Ba3Pt7Sn2 (space group R-3m); DFT-r2SCAN; C_abs/V of a small sphere in water (400–700 nm) 20 μm²/μm³; C_abs/V of a small sphere in water (700–1350 nm) 4.5 μm²/μm³
Sc3N2S (space group P63/mmc, No. 194); DFT-r2SCAN; C_abs/V of a small sphere in water (400–700 nm) 15 μm²/μm³; C_abs/V of a small sphere in water (700–1350 nm) 14 μm²/μm³
Sn5As4Se (space group C2/m); DFT-r2SCAN; C_abs/V of a small sphere in water (400–700 nm) 8.2 μm²/μm³; C_abs/V of a small sphere in water (700–1350 nm) 5.2 μm²/μm³
BiGaSr2P (space group P21/m, No. 11); r²SCAN+rVV10; C_abs/V of a small sphere in water (400–700 nm) 12 μm²/μm³; C_abs/V of a small sphere in water (700–1350 nm) 4.6 μm²/μm³
Sr5Si3 (space group I4/mcm, No. 140); DFT-r2SCAN; C_abs/V of a small sphere in water (400–700 nm) 14 μm²/μm³; C_abs/V of a small sphere in water (700–1350 nm) 3.9 μm²/μm³
Ca2PtIn3 (space group P63/mmc); DFT-r2SCAN; C_abs/V of a small sphere in water (400–700 nm) 17 μm²/μm³; C_abs/V of a small sphere in water (700–1350 nm) 4.6 μm²/μm³
PdRh5Fe2 (space group I4/mmm, No. 139); DFT-r2SCAN; C_abs/V of a small sphere in water (400–700 nm) 8.2 μm²/μm³; C_abs/V of a small sphere in water (700–1350 nm) 2.5 μm²/μm³
Cu2YCa2 (space group P4/mbm, No. 127); DFT-r2SCAN; C_abs/V of a small sphere in water (400–700 nm) 30 μm²/μm³; C_abs/V of a small sphere in water (700–1350 nm) 5.8 μm²/μm³
BiAu2BaAs (space group P21/m, No. 11); r²SCAN+rVV10; C_abs/V of a small sphere in water (400–700 nm) 15 μm²/μm³; C_abs/V of a small sphere in water (700–1350 nm) 6.4 μm²/μm³
Bi4Ti3Ba (space group Fmmm, No. 69); r²SCAN+rVV10; C_abs/V of a small sphere in water (400–700 nm) 15 μm²/μm³; C_abs/V of a small sphere in water (700–1350 nm) 3.5 μm²/μm³
Ir4LaSe8 (space group R-3m, No. 166); DFT-r2SCAN; C_abs/V of a small sphere in water (400–700 nm) 8.2 μm²/μm³; C_abs/V of a small sphere in water (700–1350 nm) 1.2 μm²/μm³
BiInMg14 (space group P-6m2, No. 187); DFT-r2SCAN; C_abs/V of a small sphere in water (400–700 nm) 6.2 μm²/μm³; C_abs/V of a small sphere in water (700–1350 nm) 1.7 μm²/μm³
Ru3W (space group Imm2, No. 44); DFT-r2SCAN; C_abs/V of a small sphere in water (400–700 nm) 6.7 μm²/μm³; C_abs/V of a small sphere in water (700–1350 nm) 3.0 μm²/μm³
GaZn3 (space group I4/mmm, No. 139); DFT-r2SCAN; C_abs/V of a small sphere in water (400–700 nm) 5.6 μm²/μm³; C_abs/V of a small sphere in water (700–1350 nm) 0.47 μm²/μm³
Sn3Pt4MgLa2 (space group P-4m2, No. 115); DFT-r2SCAN; C_abs/V of a small sphere in water (400–700 nm) 22 μm²/μm³; C_abs/V of a small sphere in water (700–1350 nm) 7.5 μm²/μm³
SnSc4AsTe2 (space group P2/m, No. 10); DFT-r2SCAN; C_abs/V of a small sphere in water (400–700 nm) 14 μm²/μm³; C_abs/V of a small sphere in water (700–1350 nm) 6.2 μm²/μm³
Zn10Au6Pt (space group P-31m, No. 162); DFT-r2SCAN; C_abs/V of a small sphere in water (400–700 nm) 15 μm²/μm³; C_abs/V of a small sphere in water (700–1350 nm) 2.4 μm²/μm³
Sr3In2Sn (space group Cmmm); DFT-r2SCAN; C_abs/V of a small sphere in water (400–700 nm) 28 μm²/μm³; C_abs/V of a small sphere in water (700–1350 nm) 5.1 μm²/μm³
Ga3Ag2 (space group C2/c, No. 15); DFT-r2SCAN; C_abs/V of a small sphere in water (400–700 nm) 10 μm²/μm³; C_abs/V of a small sphere in water (700–1350 nm) 2.6 μm²/μm³
V4Ru5Cu (space group P4/mmm); DFT-r2SCAN; C_abs/V of a small sphere in water (400–700 nm) 6.5 μm²/μm³; C_abs/V of a small sphere in water (700–1350 nm) 2.5 μm²/μm³
CuPd4Ni (space group P4/mmm, No. 123); DFT-r2SCAN; C_abs/V of a small sphere in water (400–700 nm) 18 μm²/μm³; C_abs/V of a small sphere in water (700–1350 nm) 3.3 μm²/μm³
CaSr2SiO (space group P4/mmm, No. 123); DFT-r2SCAN; C_abs/V of a small sphere in water (400–700 nm) 12 μm²/μm³; C_abs/V of a small sphere in water (700–1350 nm) 4.4 μm²/μm³
Zr2AuP (space group R-3m); DFT-r2SCAN; C_abs/V of a small sphere in water (400–700 nm) 16 μm²/μm³; C_abs/V of a small sphere in water (700–1350 nm) 5.1 μm²/μm³
W2NbSi6 (space group C222, No. 21); DFT-r2SCAN; C_abs/V of a small sphere in water (400–700 nm) 6.6 μm²/μm³; C_abs/V of a small sphere in water (700–1350 nm) 2.2 μm²/μm³